We ran DD-r2SCAN on Cr_Ti in anatase O₂Ti [I4₁/amd, #141] (total magnetic moment 2 μB for q = +2 and 1 μB for q = +1) (remark: the same atoms are lower as another defect; the spin is unsure; such values missed their lab check) and found that its vertical photoluminescence energy for electron capture at charge +2 is 1.68 eV.
We ran HSE on Si_Y-V_Y in bixbyite O₃Y₂ (charge -1, spin 1/2, on the Y site with 6 O at a mean 2.28 Å and the Y site with 6 O at a mean 2.28 Å, about C1 symmetry, nucleus: Y with 6 O at 2.24 to 2.33 Å, 4.96 Å from the atom with the most spin) (remark: this charge is never the stable one; the isotropic part lacks core polarization) and found that its ⁸⁹Y HFC principal value (smallest in magnitude) is -0.64 MHz, its ⁸⁹Y HFC principal value (middle in magnitude) is -0.65 MHz and its yttrium-89 principal hyperfine coupling of greatest magnitude is -1.86 MHz.
When one H sitting in an O vacancy of amorphous Sn-Zn oxide having Sn:Zn = 1:2 (q = +1, d(H–Zn) = 1.73 Å, d(H–Sn) = 1.99 Å, d_min(H···O) = 2.50 Å) is calculated with r²SCAN (remark: a learned potential made the glass; this method's wavenumbers just missed their lab check), the highest harmonic wavenumber of H is 1310 1/cm and the net charge on H by Bader partitioning is -0.46 e.
When an added F atom (bonded to 2 Ga at 2.06 to 2.16 Å with an angle of 121°; 1.3 Å into the GaN from the interface at the Ga face (0001) of GaN) at an N vacancy with added F (charge +2; 1.3 Å into the GaN from the interface at the Ga face (0001) of GaN) in a stack of Al2O3 on GaN(0001) is calculated with r2SCAN ΔSCF on HSE06 geometries (remark: atoms' shifts narrowly missed their lab check; one small model of the interface; the glass has partly ordered), the F 1s BE referenced to the GaN VBM (calibrated to a single experimental peak) is 685.81 eV.